tetragonal Ta-V-Sn compound Ta₅VSn₂ in P4̄m2, no. 115, Mo-on-vanadium substitution (Mo_V), 1 out of 4 / SevenNet-0 (machine-learned potential) / substitutional energy -0.4 eV
hexagonal U-Hg compound UHg₂ in P6/mmm, no. 191, (101̄0) slab, film thickness 8.8 Å / MACE-MPA-0 (machine-learned potential) / γ_surf 0.7 J m-2
tetragonal Zr-Fe-Ir compound Zr₃Fe₂Ir in P4/mmm, no. 123, (110) slab, film thickness 4.5 Å / GGA-PBEsol / γ_surf 1.8 J m-2
tetragonal Pd-Cu-In compound Pd₂CuIn in I4/mmm, no. 139 / r2SCAN+SOC / enthalpy of formation -0.4 eV per atom
tetragonal Zr-Ti-Ag compound Zr₃Ti₂Ag in P4/mmm, no. 123, (110) slab, film thickness 8.7 Å / mTASK / average DOS within approximately ±0.2 eV of the Fermi level 1.122 states/eV per atom
MgGeP2 in I-42d, Be substituting for Mg, 1 in 10 / DD-r2SCANH / calculated largest spacing between adjacent energy levels near the Fermi level 2.312 eV / calculated E_gap (HOMO-LUMO) 2.312 eV; vs observed: undoped MgGeP2 (sphalerite, F-43m): band gap = 2.0 eV
monoclinic aluminum tin tungsten oxide Al₂SnWO₈ in Cm, no. 8, Sb-on-Sn substitution (SbSn), 1 out of 4 / HSE / a-axis length 12.11 Å / b lattice parameter 3.787 Å / c-axis lattice parameter 6.433 Å / average bond length at the dopant site (6 nearest neighbors) 1.979 Å / change in average atomic volume -0.330 %
tetragonal Ba-Sr-Ca compound Ba₂SrCa in P4mm, no. 99, Mg-on-Ba substitution (MgBa) (next to 8 Ba, 4 Ca and 2 Sr), 1 out of 16 / r2SCAN+SOC (remark: doubtful: it includes the strain energy of another functional's geometry) / substitutional energy 0.4 eV
hexagonal Sr-Ir-In compound SrIr₂In₉ in P6/mmm, no. 191, neutral vacant In site (VIn) (10-fold site), 36-atom host supercell / N12 / average DOS within approximately ±0.4 eV of the Fermi level 0.330 states/eV per atom
arsenopyrite-type FeAsTe, (001) slab, film thickness 11.2 Å / r²SCAN / average nearest-neighbor distance ⟨d_NN⟩ 2.359 Å / vertical distance between the film's topmost and bottommost nuclei 9.821 Å / minimum distance between any two atoms 2.230 Å
Ir-In compound IrIn₂, (110) surface slab, around 9 angstroms thick, outermost indium swapped out for zinc / r²SCAN / work function φ 4.5 eV
hexagonal cesium scandium sulfide CsScS₂ in P6₃/mmc, no. 194, (112̄0) slab, film thickness 3.8 Å / GGA-PBEsol / CBM depth below vacuum 2.3 eV
Sr2RuCuZn6 in C2/m / r²SCAN / average DOS within approximately ±0.4 eV of the Fermi level 0.419 states/eV per atom
BaMgAu2Zn in C2 / LDA (remark: doubtful: it includes the strain energy of another functional's geometry) / enthalpy of formation -0.5 eV per atom
orthorhombic GeSiCSn in Pmm2, no. 25, (100) slab, film thickness 9.0 Å / r2SCAN+SOC (remark: doubtful: it includes the strain energy of another functional's geometry) / γ_surf 0.9 J m-2
tetragonal silver antimonide Ag₈Sb in I4/mmm, no. 139, (100) slab, film thickness 13.0 Å / HSE / calculated band gap 0.0 eV